Calculated properties

r2SCAN+D3(BJ) gives bismuth tellurochloride (P6_3mc) (-0.75% uniaxial strain along [0001]) a lowest optical phonon frequency at Γ (imaginary shown as negative) of 19.77 cm^-1.
EAM (force field) predicts that W3Ta3Co7 (R3m) has a lowest optical phonon frequency at Γ (imaginary shown as negative) of 62.43 cm^-1.
PET-MAD-S 1.6+D3(BJ) (machine-learned potential) predicts that GaAl2As3 (P3m1) has a lowest optical phonon frequency at Γ (imaginary shown as negative) of 62.24 cm^-1.
GGA-PBEsol gives ordered In0.5Ga0.5Sb (P3m1) (-2% uniaxial strain along [11-20]) a lowest optical phonon frequency at Γ (imaginary shown as negative) of 27.77 cm^-1.
PET-OMat-S (machine-learned potential) predicts that zinc oxide (P4_2/mnm) (-1.5% uniaxial strain along [100]) has a lowest optical phonon frequency at Γ (imaginary shown as negative) of 52.22 cm^-1.
PET-OMAD-S (machine-learned potential) predicts that TaWGe (P3m1) has a lowest optical phonon frequency at Γ (imaginary shown as negative) of 58.37 cm^-1.
GGA-PBEsol predicts that ordered Sn0.5Ge0.5O2 (Cmmm) (-0.5% biaxial strain in the (001) plane) has a lowest optical phonon frequency at Γ (imaginary shown as negative) of 112.8 cm^-1.
MACE-MPA-0 (machine-learned potential) gives Pb2ZrSnO6 (P4mm) a lowest optical phonon frequency at Γ (imaginary shown as negative) of -54.26 cm^-1.